First-principles data

Formula & System & Theory & Remark & Result \\
\hline
Er-substituted polar orthorhombic HfO$_{2}$ with Er on 6.25% of cation sites and 1.56% of the O sites vacant to compensate it & film orientation (111), +2% biaxial strain, Hf$_{30}$Er$_{2}$O$_{63}$ simulation cell, one quasi-random structure & r2SCAN+rVV10 & - & effective coordination number (ECN) of Er 6.3; mean bond length around Er 2.261 Å; effective coordination number (ECN) of Hf 6.6; mean bond length around Hf 2.138 Å; effective coordination number (ECN) of O 3.4; mean bond length around O 2.143 Å \\
Er-doped tetragonal (P42/nmc) ZrO$_{2}$ with Er on 6.25% of cation sites and compensating vacancies on 1.56% of O sites & coherent with the (001) plane of the polar phase at +2% biaxial strain, in its own most stable orientation, one SQS supercell (Zr$_{30}$Er$_{2}$O$_{63}$) & r2SCAN+rVV10 & the tetragonal cell is distorted, and is tetragonal only on average & effective coordination number (ECN) of Er 7.4; mean bond length around Er 2.329 Å; effective coordination number (ECN) of Zr 6.1; mean bond length around Zr 2.132 Å; effective coordination number (ECN) of O 3.1; mean bond length around O 2.141 Å \\